Simulation summary

Crystal	Symmetry	Functional	Result
monoclinic ordered RuSe0.5S1.5	P21, no. 4	DFT-r2SCAN	elastic constant (C44) 98.0 GPa; elastic constant (C55) 98.0 GPa; elastic constant (C66) 97.5 GPa; elastic constant (C15) -3.7 GPa; elastic constant (C25) -1.7 GPa; elastic constant (C35) -6.6 GPa
Ti3Ni4Zn	R-3m	DFT-r2SCAN	elastic constant (C11) 264 GPa; elastic constant (C12) 138 GPa; elastic constant (C13) 118 GPa; elastic constant (C33) 263 GPa; elastic constant (C44) 40.1 GPa; elastic constant (C14) -5.8 GPa
orthorhombic Ca2IrPtSn4	Amm2, no. 38	DFT-r2SCAN	elastic constant (C11) 111 GPa; elastic constant (C12) 88.4 GPa; elastic constant (C13) 41.3 GPa; elastic constant (C22) 150 GPa; elastic constant (C23) 42.6 GPa; elastic constant (C33) 106 GPa
C2H6N4S	P-1	r2SCAN+rVV10	elastic constant (C44) 5.6 GPa; elastic constant (C55) 3.7 GPa; elastic constant (C66) 3.2 GPa; elastic constant (C14) -0.7 GPa; elastic constant (C15) -1.0 GPa; elastic constant (C16) 0.3 GPa